| crystal | symmetry | observed | method | result |
|---|---|---|---|---|
| CsAuTe | Pnma | - | DFT-r2SCAN | ρ_calc 6.07 g/cm^3; energy above the convex hull of competing phases 16 meV/atom; cohesive energy Ec 2.94 eV/atom |
| ZnMn2(BO3)2 | P21212 | - | DFT-r2SCAN | ρ_calc 4.41 g/cm^3; energy above the convex hull of competing phases 28 meV/atom; cohesive energy Ec 5.57 eV/atom |
| MnO2 | #60 | MnO2 (phase not stated): cohesive energy 1299.1 kJ/mol (298 K); MnO2 (polianite (rutile type), P42/mnm): density 5.043 g/cm³ (X-ray diffraction) | DFT-r2SCAN | ρ_calc 5.33 g/cm^3; energy above the convex hull of competing phases 15 meV/atom; cohesive energy Ec 4.96 eV/atom |
| NaAgBr2 | #166 | - | DFT-PBE | ρ_calc 4.60 g/cm^3; energy above the convex hull of competing phases 28 meV/atom; cohesive energy Ec 2.53 eV/atom |
| MoSn2 | #140 | - | DFT-r2SCAN | ρ_calc 8.88 g/cm^3; cohesive energy Ec 3.98 eV/atom; density of states at the Fermi level 0.402 per eV per atom |
| ZnC2O4 | #12 | - | DFT-r2SCAN | ρ_calc 3.50 g/cm^3; energy above the convex hull of competing phases 180 meV/atom; cohesive energy Ec 5.25 eV/atom |
| Sr3C6Se2Cl2 | #164 | - | r²SCAN+rVV10 | ρ_calc 3.48 g/cm^3; cohesive energy Ec 5.99 eV/atom; density of states at the Fermi level 0.001 per eV per atom |
| Rb2TaCl4F2 | #12 | - | r²SCAN+rVV10 | ρ_calc 3.89 g/cm^3; energy above the convex hull of competing phases 7 meV/atom; cohesive energy Ec 4.35 eV/atom |